r2SCAN meta-GGA predicts that the (010) face of BaSr3Hf4O12 in Pm, #6 has an E_surf of 1.23 J/m^2.